Computed values

When the neutral Cu vacancy in black dioptase (copper metasilicate) [#148] (Cu-rich) is calculated with r²SCAN, the E_f is 3.8 eV.
We ran r²SCAN on a neutral Co vacancy in ScCoB4 [Pbam] (Co-rich) and found that its E_f is 2.4 eV.
We ran r²SCAN on the neutral Au vacancy in γ2-AuZn3 (2a site (0, 0, 0), Au-rich conditions) and found that its E_f is 1.1 eV.
When the neutral O vacancy in Ba3Sn2O7 [#139] (O-rich growth, Wyckoff site 2b at x = 0, y = 0, z = 0.5) is calculated with r²SCAN, the E_f is 4.5 eV.